DFT results

At the r2SCAN level, a Σ19(116) grain boundary in Mo (structure 2) with C at interstitial site 1 shows a segregation energy normalized by the number of defects of -1.50 eV, a γ<sub>GB</sub> of 1.43 J/m^2, a grain-boundary free volume of 0.303 Å and a specific grain boundary resistance of 0.918 fΩ m².
At the PET-MAD (a learned potential) level, a Σ = 7 (123) boundary in Cu with C inserted into interstice 2 shows a segregation energy normalized by the number of defects of -0.651 eV, a γ<sub>GB</sub> of 0.488 J/m^2 and a grain-boundary free volume of 0.367 Å.
According to PET-MAD (a learned potential), a (20-23) grain boundary in Ru with interstitial S at site 3 and substitutional S at the tight site has a segregation energy normalized by the number of defects of -0.392 eV and a grain-boundary free volume of 1.06 Å.
At the PET-MAD (a learned potential) level, a Σ17(410) copper grain boundary with sulfur in interstice 1 and the host atoms at both the large-volume site and the small-volume site removed shows a segregation energy normalized by the number of defects of -0.705 eV and a grain-boundary free volume of 1.25 Å.
At the r2SCAN level, a Σ11(113) grain boundary in rhodium with chlorine replacing the host atom at the most spacious site shows a segregation energy normalized by the number of defects of -1.64 eV, a γ<sub>GB</sub> of -1.68 J/m^2, a grain-boundary free volume of 2.89 Å and a specific grain boundary resistance of 1.401 fΩ m².
At the PET-MAD (a learned potential) level, a Σ = 7 (111) twist boundary in iridium with Si replacing the Ir atom at the roomy site shows a segregation energy normalized by the number of defects of -0.571 eV and a grain-boundary free volume of 0.389 Å.
At the PET-MAD (a learned potential) level, a (10-14) grain boundary in Ru with interstitial Cl at site 1 shows a segregation energy normalized by the number of defects of -1.88 eV, a γ<sub>GB</sub> of 0.459 J/m^2 and a grain-boundary free volume of 0.645 Å.
According to PET-MAD (a learned potential), a Σ7(123) grain boundary in W with substitutional O at its most open site has a segregation energy normalized by the number of defects of -3.76 eV and a grain-boundary free volume of 0.570 Å.
According to PET-MAD (a learned potential), a (10-14) grain boundary in Ru, second form, with C for its tight atom has a segregation energy normalized by the number of defects of -0.852 eV, a γ<sub>GB</sub> of 1.10 J/m^2 and a grain-boundary free volume of 0.332 Å.
At the PET-MAD (a learned potential) level, a 2-fold supercell of the Σ11(113) copper boundary with Cl solute occupying the compressed lattice site shows a segregation energy normalized by the number of defects of -0.0148 eV, a γ<sub>GB</sub> of 0.336 J/m^2 and a grain-boundary free volume of 1.03 Å.
According to PET-MAD (a learned potential), a Σ19(116) grain boundary in Mo, second form, with its tight atom taken out, in a 2-fold cell has a segregation energy normalized by the number of defects of -1.85 eV, a γ<sub>GB</sub> of 2.29 J/m^2 and a grain-boundary free volume of 0.142 Å.
At the PET-MAD (a learned potential) level, Ru (10-12) GB with C_i (site 2) + P_Ru (tight site) shows a segregation energy normalized by the number of defects of -0.653 eV and a grain-boundary free volume of 0.911 Å.
According to PET-MAD (a learned potential), a (10-13) grain boundary in Ru with C in hole 1 and S for its tight atom has a segregation energy normalized by the number of defects of -0.691 eV and a grain-boundary free volume of 0.927 Å.
At the PET-MAD (a learned potential, grain ang: 18, relaxed ang: 14) level, the Ru (21-30) GB with V_Ru (tight site) shows a segregation energy normalized by the number of defects of -1.90 eV, a γ<sub>GB</sub> of 1.68 J/m^2 and a grain-boundary free volume of 0.297 Å.
According to r2SCAN, a (11-24) grain boundary in Ru with interstitial O at site 1 has a segregation energy normalized by the number of defects of -1.38 eV, a γ<sub>GB</sub> of 1.26 J/m^2, a grain-boundary free volume of 0.450 Å and a specific grain boundary resistance of 0.6895 fΩ m².
According to LDA (VASP, on a learned potential's structure), a Σ5(210) boundary in iridium modeled in a 2-fold cell with P occupying interstice 1 and B occupying interstice 2 has a segregation energy normalized by the number of defects of -1.78 eV.
At the PET-MAD (a learned potential) level, a Σ5 (310) boundary in molybdenum containing a substitutional chlorine impurity at the expanded site shows a segregation energy normalized by the number of defects of -2.66 eV, a γ<sub>GB</sub> of -1.07 J/m^2 and a grain-boundary free volume of 1.06 Å.
According to PET-MAD (a learned potential), the Rh Σ5(210) GB with S_i (site 1) + C_i (site 2) has a segregation energy normalized by the number of defects of -1.12 eV, a γ<sub>GB</sub> of -0.844 J/m^2 and a grain-boundary free volume of 1.76 Å.
According to PET-OMATPES (a learned potential), a Σ5 (210) boundary in cobalt containing a substitutional sulfur impurity at the expanded site has a segregation energy normalized by the number of defects of -1.45 eV, a γ<sub>GB</sub> of -0.186 J/m^2 and a grain-boundary free volume of 1.75 Å.
At the PET-MAD (a learned potential) level, the Mo Σ5(310) GB with two C interstitials (sites 1 and 3) and O substituting for Mo at the loose site shows a segregation energy normalized by the number of defects of -0.439 eV and a grain-boundary free volume of 1.96 Å.
At the PET-MAD (a learned potential) level, a Σ19(116) grain boundary in Mo with S in hole 1 and O in hole 2 shows a segregation energy normalized by the number of defects of -2.53 eV and a grain-boundary free volume of 0.725 Å.
At the PET-MAD (a learned potential) level, a Σ3(112) GB in Mo with S segregated to the large-volume substitutional site in a 2-fold supercell shows a segregation energy normalized by the number of defects of -0.856 eV and a grain-boundary free volume of 0.541 Å.
At the r2SCAN (our DFT code, relaxing) level, a Ru (20-21) grain boundary with O at interstitial site 1, C at interstitial site 3 and substitutional O at the loose site shows a segregation energy normalized by the number of defects of -1.36 eV, a grain-boundary free volume of 1.13 Å and a specific grain boundary resistance of 1.113 fΩ m².
At the PET-MAD (a learned potential) level, the Ir Σ27(115) GB with P segregated to interstitial position 1 shows a segregation energy normalized by the number of defects of -1.93 eV, a γ<sub>GB</sub> of 0.679 J/m^2 and a grain-boundary free volume of 0.628 Å.
According to PET-MAD (a learned potential), a Σ = 7 (123) boundary in W with B inserted into interstice 1 has a segregation energy normalized by the number of defects of -3.11 eV, a γ<sub>GB</sub> of -0.366 J/m^2 and a grain-boundary free volume of 0.479 Å.
According to PET-MAD (a learned potential), a Σ5 (310) boundary in tungsten containing a substitutional sulfur impurity at the expanded site has a segregation energy normalized by the number of defects of -2.92 eV and a grain-boundary free volume of 1.05 Å.
According to PET-MAD (a learned potential), a Σ5(310) grain boundary in Mo with C in hole 2 and S for its tight atom has a segregation energy normalized by the number of defects of -0.8 eV and a grain-boundary free volume of 1.25 Å.
At the PET-MAD (a learned potential) level, a Σ11(113) grain boundary in Ir with Cl for its tight atom, in a 3-fold cell shows a segregation energy normalized by the number of defects of -0.0747 eV and a grain-boundary free volume of 0.584 Å.
According to PET-MAD (a learned potential, grain ang: 16, relaxed ang: 12), a Σ9(114) copper bicrystal with oxygen impurities occupying the boundary's interstitial position 1 and its large-volume substitutional position has a segregation energy normalized by the number of defects of -0.709 eV, a γ<sub>GB</sub> of -0.17 J/m^2 and a grain-boundary free volume of 0.567 Å.
At the PET-MAD (a learned potential) level, a Σ5(310) grain boundary in Co, second form, with its roomy atom taken out, in a 2-fold cell shows a segregation energy normalized by the number of defects of -2.48 eV, a γ<sub>GB</sub> of 1.53 J/m^2 and a grain-boundary free volume of 0.129 Å.
According to PET-MAD (a learned potential), the Cu Σ7(123) GB with one vacancy at the expanded site and one at the compressed site has a segregation energy normalized by the number of defects of -1.18 eV, a γ<sub>GB</sub> of 0.927 J/m^2 and a grain-boundary free volume of 0.249 Å.
According to r2SCAN (VASP, on a learned potential's structure, mesh ang: 32), a Σ11(113) rhodium boundary with its compressed lattice site occupied by Si solute has a segregation energy normalized by the number of defects of 0.0366 eV and a γ<sub>GB</sub> of 0.529 J/m^2.